α-cristobalite SiO2(101) slab with single (Q3) silanols at a coverage of 4.9 nm⁻², surface O atom (bonded to H and Si, and to Hf of the adsorbate; 0.1 Å above the adsorbate-free surface's top heavy atom) beside the adsorbed product of the step B-O-H* + HfCl4 → B-O-HfCl3* + HCl (earlier: BCl3 binds at O-H and loses Cl as HCl, then H2O replaces the grafted group's Cl with OH, releasing HCl (twice)), adsorption density 0.61 nm⁻²
functional: r2SCAN ΔSCF on r2SCAN+rVV10 geometries
remark: its lab check passed, but had no case like this; the product may have lower forms
E_B(O 1s) (adsorbate-free surface E_vac = 0, calibrated to one experimental line): 539.12 eV
O 1s binding energy shift relative to the substrate peak: 1.15 eV
ΔBE_initial(O 1s) vs. substrate peak: 1.06 eV
O 1s XPS shift due to final-state effects, measured from the substrate's own peak: 0.09 eV

hydroxylated monoclinic HfO2(-111), with 2.3 terminal OH and 2.3 bridging OH per nm², O atom (bonded to C, and to Hf of the surface; one of 2 alike) of intact adsorbed tricarbonyl(2,3-dimethylbutadiene)ruthenium, coverage 0.76 per nm²
functional: PBEsol ΔSCF on r2SCAN+rVV10 geometries
remark: its lab check passed, but had no case like this
E_B(O 1s) (adsorbate-free surface E_vac = 0, calibrated to one experimental line): 539.13 eV
O 1s binding energy shift relative to the substrate peak: 3.78 eV

α-Al2O3(1-102) after hydroxylation, with 4.1 OH/nm² in terminal and 4.1 OH/nm² in bridging positions, surface O atom (bonded to 3 Al; 1.4 Å below the surface's top heavy atom; one of 5 alike)
functional: r2SCAN ΔSCF on r2SCAN+rVV10 geometries
E_B(O 1s) (E_vac = 0, calibrated to one experimental line): 534.99 eV
O 1s binding energy shift relative to the substrate peak: -0.83 eV
ΔBE_initial(O 1s) vs. substrate peak: -0.99 eV
O 1s XPS shift due to final-state effects, measured from the substrate's own peak: 0.16 eV